First-principles data

| formula | system | functional | remark | alloy formation energy referenced to the corresponding HfSeTe and HfSTe sheets [meV per atom] |
|---|---|---|---|---|
| Hf4SeS3Te4 | 2D slab | WC | doubtful: it includes the strain energy of another functional's geometry | -0.281 |